Simulation summary

Q: What does DFT (LDA) give for C4H10N12O8 (C2/c) (at 6 GPa)?
A: The calculated band gap is 2.8 eV.

Task: estimate the r2SCAN+SOC result for monoclinic Lu2Br5 (P21/m) (ε_[010] = +3%, uniaxial).
Answer: calculated band gap 0.0 eV

Q: What does DFT (LDA) give for tetragonal Co5Y2As2 (P4/mmm) (in the unit cell of Y2Co5P2)?
A: The calculated band gap is 0.0 eV.

Task: estimate the DD-PBE0 result for ZnAlNO (Pmc21).
Answer: calculated band gap 3.9 eV

Task: estimate the PBEsol+D3(BJ) result for SiCl3 (R-3) (-2.4% biaxial strain in the (0001) plane, other dimensions held).
Answer: calculated band gap 5.0 eV

Q: What does DFT-PBEsol give for orthorhombic IrCoRhV (Pmmm) (-1.6% equibiaxial strain in (001))?
A: The calculated band gap is 0.0 eV.

Q: What does DFT-HSE06 give for ludlockite Fe4PbAs10O22 (+1% biaxial strain parallel to (001), zero out-of-plane strain) (remark: not the ground state)?
A: The calculated band gap is 2.5 eV.

Task: estimate the DFT-HSE06 result for orthorhombic TaLuO4 (Cmc21) (ε_[001] = +2%, uniaxial).
Answer: calculated band gap 5.0 eV

Q: What does MS-B86bl give for FePd3B4 (Pmm2) (spins parallel)?
A: The calculated band gap is 0.0 eV.

Q: What does DFT-HSE06 give for orthorhombic MnK2F4 (Fmmm)?
A: The calculated band gap is 4.8 eV.

Q: What does DFT-HSE06 give for rhombohedral CuGeAsSe (R3m)?
A: The calculated band gap is 0.0 eV.

Q: What does OFR2 give for monoclinic WCuS4 (P2/c) (at a pressure of 6 GPa)?
A: The calculated band gap is 0.0 eV.

Task: estimate the HSEsol result for monoclinic Cr5Te8.
Answer: calculated band gap 0.0 eV

Q: What does TPSSh give for monoclinic ordered In0.75Ga0.25S (Cm) (+2% equibiaxial strain in (100))?
A: The calculated band gap is 1.2 eV.

Task: estimate the DFT-HSE06 result for cubic ordered Mo0.375W0.625 (Im-3m) (in the unit cell of Nb3W5).
Answer: calculated band gap 0.0 eV

Q: What does r2SCAN+SOC give for tetragonal Rh8V (I4/mmm) (at a pressure of 3 GPa)?
A: The calculated band gap is 0.0 eV.

Q: What does DFT-PBEsol give for tetragonal Ta2Ti2N3 (I4/mmm)?
A: The calculated band gap is 0.0 eV.

Q: What does optB88-vdW give for Cu2InGaSe4 (I-4)?
A: The calculated band gap is 1.2 eV.

Task: estimate the r2SCANh result for trigonal ordered Ga0.75Al0.25Te0.25Se0.75 (P3m1).
Answer: calculated band gap 1.5 eV

Q: What does rVV10+SOC give for tetragonal Co4Rh (I4/m)?
A: The calculated band gap is 0.0 eV.

Q: What does DFT-r2SCAN give for rhombohedral Ga4In3P3Sb4 (R3m) (ε_[0001] = +2.25%, uniaxial)?
A: The calculated band gap is 0.0 eV.

Q: What does DFT-r2SCAN give for C20Cl14N4 (P-1) (at 3 GPa)?
A: The calculated band gap is 1.4 eV.

Q: What does PBEsol+DMFT give for tetragonal AgCoLa2Mg (P4/mmm)?
A: The calculated band gap is 0.0 eV.

Task: estimate the WC result for monoclinic Al2In3P2N2As (Pm) (ε_[001] = +3%, uniaxial).
Answer: calculated band gap 0.0 eV

Q: What does HSE12 give for orthorhombic BiYLa2Te2 (Imm2) (ε = +2.4% along [001], all other strain components zero)?
A: The calculated band gap is 0.0 eV.

Q: What does HSE06@PBE give for orthorhombic ordered Sn0.25Si0.75O2 (Immm) (ε_[100] = -0.75%, uniaxial)?
A: The calculated band gap is 5.8 eV.

Task: estimate the DFT-HSE06 result for tetragonal Ti2La2O5Se2 (I4/mmm) (in the unit cell of La2Hf2O5Se2).
Answer: calculated band gap 1.4 eV

Task: estimate the HISS+SOC result for Ir5Ni3 (I-4m2) (-2.4% biaxial strain in the (001) plane, other dimensions held).
Answer: calculated band gap 0.0 eV

Task: estimate the DFT-PBEsol result for trigonal Al2Mn3PdZr2 (P3m1) (FM).
Answer: calculated band gap 0.0 eV

Q: What does PBEsol+SOC give for orthorhombic Ir2FeV (Pmmm)?
A: The calculated band gap is 0.0 eV.

Q: What does QSGW give for cubic RhPbRbF6 (F-43m)?
A: The calculated band gap is 6.3 eV.

Task: estimate the HSE06+D3(BJ) result for trigonal silver fulminate (AgNCO) (R-3).
Answer: calculated band gap 4.3 eV